With r²SCAN+rVV10 on rev-vdW-DF2 geometries, we obtain for an ordered monolayer of the alcohol C12H26O (R-OH → RO* + ½ H2, R = dodecyl) on unmodified aluminum (111) (molecules packed at 4.15 per nm², 2 to a cell) (remark: not checked against measurements) a work function Φ of the uncoated substrate of 4.15 eV.
Calculations on the reaction HCOOH* → HCO* + OH* on Ir(211) precovered with 1.6 (MeCp) per nm² (in-plane cell area 1.82 nm²) with harmonic transition-state theory on rev-vdW-DF2 (remark: this method missed its lab check on clean surfaces' barriers; any barrier to entering the layer is left out) yield a log10 of the reactive sticking probability at 300 °C, assuming no blocking by the layer of -0.1.
With r²SCAN+rVV10, we obtain for GaN in the flat-layer P6_3/mmc-type hexagonal structure (planarity imposed), with Be on 16.7% and Ti on 16.7% of cation sites (cell and ions relaxed to zero stress, single Ga32Be8Ti8N48 SQS cell) a cell volume divided by the number of cation sites of 21.27 Å^3 and a c/a ratio of 1.429.
Calculations on an ordered monolayer of the sulfonic acid C18H38O3S (R-SO3H → RSO3* + ½ H2, R = octadecyl) on bare Pt(111) with optB88-vdW on rev-vdW-DF2 geometries (remark: not checked against measurements; a small difference, which magnifies errors; at one density or more, includes a rearrangement of the surface) yield an incremental reaction energy per added molecule (3.75 → 4.28 nm⁻², negative if exothermic) of -3.6 eV and an incremental reaction energy per added molecule (4.28 → 5.00 nm⁻², negative if exothermic) of -1.5 eV.